Simulation summary

r2SCAN+rVV10 gives the band of the antisymmetric Hf-O stretch of OH bonded to Hf (mixed with the bend of OH bonded to Hf; one mode per cell) at the reacting site before the step O-Hf(C5H5)(OH)2* + H2O → O-Hf(OH)3* + CpH (earlier: HfCp(NMe2)3 binds at O-H and loses NMe2 as HNMe2, then H2O replaces the grafted group's NMe2 with OH, releasing HNMe2 (twice)) on (101)-oriented alpha-cristobalite SiO2 with 4.9 Q3 Si-OH surface sites per nm² (slab model with a cell area of 1.6 nm²) (remark: such values missed their lab check in r2SCAN+rVV10) a harmonic wavenumber of 581 1/cm.